DFT results

compound & symmetry & system & functional & remark & result \\
\hline
trigonal Au$_{6}$GeBi$_{2}$ & P-3, no. 147 & $\mathrm{Mn_{Bi}}$ defect, 1 in 6 & WC & - & density of states within about 0.4 eV of the Fermi energy 0.346 states/eV per atom; spin polarization near the Fermi level -3.40 %; total magnetic moment per cell 4.415 μB; highest spin moment of any atom 4.337 μB \\
tetragonal Ag$_{3}$SbO$_{4}$ & P4$_{1}$22, no. 91 & - & HSE & - & cell length a 7.185 Å; length of lattice vector c 8.763 Å; volumetric mass density 7.479 g/cm3; ⟨d$_{NN}$⟩ 2.107 Å; average distance from Ag to its 2 nearest neighbors 2.319 Å \\
rhombohedral Na$_{3}$HgF$_{6}$ & R3, no. 146 & - & r²SCAN & - & cell length a 5.731 Å; length of lattice vector c 15.04 Å \\
hexagonal CuTiGe(11-20) surface & P6$_{3}$mc, no. 186 & 8.1 Å film & r²SCAN & - & E$_{surf}$ 1.71 J/m² \\
tetragonal Sc$_{2}$ZrIn & I4/mmm, no. 139 & - & HSE & doubtful: it includes the strain energy of another functional's geometry & E$_{f}$ -0.24 eV/atom \\
tetragonal ordered In$_{0.8}$Al$_{0.2}$P(1 0 0) surface & I-4m2, no. 119 & 8.2 Å film & HSE & - & E$_{surf}$ 0.71 J/m² \\
orthorhombic PdSn(1 1 0) surface & Pnma, no. 62 & 8.3 Å film & HSE & - & density of states within about 0.2 eV of the Fermi energy 0.343 states/eV per atom \\
C40 MoSi$_{2}$ & - & $\mathrm{Ir_{Si}}$ defect, 1 in 18 & HSE & doubtful: it includes the strain energy of another functional's geometry & substitutional energy 1.71 eV \\
hexagonal Sc$_{3}$Ru$_{2}$IrAl$_{3}$ & P-62m, no. 189 & $\mathrm{Vac_{Sc}}^{0}$ defect, 27-atom cell & SOGGA & - & density of states within about 0.4 eV of the Fermi energy 0.591 states/eV per atom \\
trigonal V$_{4}$Cr$_{2}$Mn$_{3}$(0001) surface & P-3m1, no. 164 & 14.9 Å film & WC & - & electron work function 3.92 eV \\
rhombohedral Sr$_{2}$SbBr & R-3m, no. 166 & $\mathrm{Vac_{Sb}}^{0}$ defect, 28-atom cell & RS-DDH & doubtful & total magnetic moment per cell 1 μB \\
tetragonal Nb$_{2}$Se & P4/nmm, no. 129 & - & r2SCAN+D3(BJ) & - & E$_{f}$ -0.63 eV/atom \\
tetragonal YFe$_{4}$As$_{2}$ & P4$_{2}$/mnm, no. 136 & - & HSE & - & theoretical energy band gap 0.00 eV \\
hexagonal Rh$_{6}$In$_{3}$B$_{2}$Sn$_{2}$ & P-62m, no. 189 & $\mathrm{In_{Rh}}^{0}$ defect, 26-atom cell, from the pure elements & GGA-PBEsol & - & formation energy 1.58 eV \\
tetragonal Cs$_{2}$GeF$_{2}$Cl$_{4}$(1 0 0) surface & I4/mmm, no. 139 & 10.5 Å film & HSE & - & E$_{surf}$ 0.10 J/m² \\
monoclinic Al$_{6}$NAsSb$_{4}$ & C2, no. 5 & $\mathrm{Bi_{Sb}}$ defect (site 1 of 4), 1 in 16 & GGA-PBEsol & - & substitutional energy 0.64 eV \\